## monoclinic HfO2 (#14), H(i)-Sn(Hf) pair, C1 geometry, q = -1
r²SCAN results
mean distance from H to 2 Hf neighbours (for the defect's H): 2.026 Å
net spin moment: 0 μB

## clean wurtzite ZnO(10-10) surface, reaction Zn* + TaCl5(g) → [1 Ta in Zn's place, with 3 Cl adsorbed]* + ZnCl2(g) at a top Zn atom (originally bonded to 3 O), surface area of 1.34 nm² per cell
ωB97M-V//r²SCAN+rVV10 results
remark: not checked against measurements
reaction energy of the conversion: -4.51 eV

## AlMo3 (#223), (110) surface plane, outer planes as cut: Mo2/Al2/Mo2/Mo2 at depths of 0.0/0.9/1.8/2.6 Å
r²SCAN+rVV10//rev-vdW-DF2 results
remark: not checked against measurements
surface energy (at mid-range chemical potentials): 3.18 J/m²

## amorphous phase of In-Ga-Zn-O with 1:1:4 cation stoichiometry, Zn atom (bonded to 3 O and 1 H; to 4 O without the defect; 1.77 Å from the defect) at an O vacancy holding one H (charge +1; as H on metal; the missing O was bonded to 1 In, 1 Ga and 2 Zn; nearest metals Ga at 1.9 Å, Zn at 2.0 Å, In at 2.5 Å, Zn at 2.6 Å and Zn at 3.3 Å)
r²SCAN results
remark: not checked against measurements; a learned potential made the glass; without the cell's charged background, about 0.2 eV higher per unit of positive charge; with the core hole its sign may differ
initial-state Zn 1s binding-energy shift (relative to its element's mean in the defect-free film): 0.99 eV
initial-state Zn 1s binding-energy shift (relative to the same atom without the defect): 0.79 eV

## an isolated pair of neutral V and Pt atoms, lowest electronic state found, relative to the separate atoms
scalar-relativistic r²SCAN results
remark: not checked against measurements; r2SCAN's free V atom has a configuration that isn't the lowest in CCSD(T); lacks spin-orbit coupling, which matters here
interaction energy (1 Å apart): 142.4 eV
interaction energy (1.1 Å apart): 85.85 eV
interaction energy (1.2 Å apart): 51.24 eV
interaction energy (1.3 Å apart): 29.46 eV
interaction energy (1.4 Å apart): 15.97 eV
interaction energy (1.5 Å apart): 7.679 eV

## bare Ru(0001), C atom (in C14H16Ru; bonded to 2 C and Ru, and to Ru of the surface) of reacted Ru(EtCp)2 (split into C14H16Ru (on Ru) and 2 × H (on Ru)), coverage 0.99 per nm²
RPBE ΔSCF on r²SCAN+rVV10 geometries results
remark: its lab check passed, but had no case like this; other products may be lower
core-level C 1s binding energy (from the Fermi level, calibrated to one measured line): 284.18 eV

## the L12 Al3Sc(111) / about 5 Å of melt-quenched TaN / L12 Al3Sc(111) junction, the lowest in energy of 3 small samples, listed from the bottom up, close-packed rows parallel, the two leads aligned
r²SCAN results
remark: a learned potential made the glass; the film has reacted with the leads
net Bader charge per area of the lower Al3Sc: 8.2 e/nm²
net Bader charge per area of the TaN: -15.8 e/nm²
net Bader charge per area of the upper Al3Sc: 7.6 e/nm²

## H_i defect in amorphous In-Ga oxide, cation ratio In:Ga = 1:5, model 2 (180 atoms/cell), Fermi level at E_C, reservoir ½H2
HSE06 (relaxed in HSE06) results
remark: a learned potential made the glass; not checked against measurements
formation energy at the most stable site (charge +1): -0.45 eV
formation energy at the most stable site (charge -1, counting only the hydride at -1): 0.35 eV

## aqueous reaction in which HF breaks the Ge-Ge bond of the Ge model cluster Ge(GeH3)F2-GeH3, 3 additional explicit water molecules, 1 M etchant, direct pathway without adduct formation
ωB97M-V/SMD//B3LYP-D4 results
remark: this method missed its lab check; ωB97M-V's barriers for Ge and SiGe are far above those from measured etch rates
Gibbs energy barrier at 25 °C (largest rise from the reactants or any minimum reached first): 145.6 kJ/mol
log10 of the Eyring rate per bond in s⁻¹ (25 °C, 1 mol/L of etchant): -12.7
log10 of the second-order Eyring rate constant per bond in L mol⁻¹ s⁻¹ (25 °C, dilute limit): -12.7

## surface dissociation step CH3CHCH* + * → CH3CCH* + H* on Al/Sc-terminated Al3Sc(111)
r²SCAN+rVV10//rev-vdW-DF2 results
remark: not checked against measurements
reaction energy (each species adsorbed separately): -0.35 eV

## bimolecular gas-phase exchange MoBr4 + BH3 → MoHBr3 + BH2Br
PBE0-D3(BJ)//ωB97X-D3(BJ) results
remark: not checked against measurements
reaction enthalpy at 298 K: 28.3 kJ/mol

## polar Pca2₁ ZrO2 containing Nd on 6.25% of cation sites together with compensating O-site vacancies on 1.56% of O sites, zero stress, single Zr30Nd2O63 SQS, single domain, axis 1 ∥ long axis, axis 3 ∥ P (fluorite reference)
r²SCAN results
remark: not checked against measurements
elastic constant C11: 325 GPa
elastic constant C22: 360 GPa
elastic constant C33: 359 GPa
elastic constant C23: 120 GPa
elastic constant C13: 100 GPa
elastic constant C12: 127 GPa

## amorphous In-Ga-Zn oxide (In:Ga:Zn = 2:1:2), O atom (bonded to 2 In, 1 Ga and 1 Zn at 2.01 to 2.20 Å), defect-free, quenched sample 2
LAK on r²SCAN geometries results
remark: such values missed their lab check; a learned potential made the glass
quadrupole coupling C_Q of ¹⁷O: 1.73 MHz

## amorphous SiO2 network, one HCl molecule, diffusion bottleneck of a single cell, in an Si8O8 ring, centered 2.03 Å from the closest atom of the guest-free glass, closest contact d(H–O) = 1.91 Å
r²SCAN+rVV10 results
remark: not checked against measurements; a learned potential made the glass
barrier to permeation (highest point of the easiest path through the glass, relative to the free gas): 1.21 eV
barrier to diffusion (highest point of the easiest path through the glass, relative to the lowest site): 1.68 eV
zero-point correction to the barrier to permeation: 0.07 eV

## amorphous phase of In-Ga-Zn-O with 4:2:3 cation stoichiometry, H atom (neighbours In at 1.85 Å (which has 5 O), In at 2.23 Å (5 O); nearest O at 2.62 and 2.67 Å) at an O vacancy holding two H (charge 0; as two H on metals; the missing O was bonded to 4 In; nearest metals In at 2.1 Å, In at 2.2 Å, In at 2.6 Å, In at 2.6 Å and In at 3.3 Å)
r²SCAN results
remark: such values missed their lab check, which had only other elements; a learned potential made the glass
quadrupole coupling C_Q of ²H: 0.035 MHz
field-gradient asymmetry η: 0.19

## gaseous AlBr3, name: aluminium tribromide
binary-encounter-Bethe (BEB) theory on Hartree-Fock orbitals with an ωB97M-V threshold results
remark: not checked against measurements
total electron-impact ionization cross section at 100 eV: 12.9 Å²
total electron-impact ionization cross section at 200 eV: 9.59 Å²
total electron-impact ionization cross section at 500 eV: 5.34 Å²
total electron-impact ionization cross section at 1000 eV: 3.17 Å²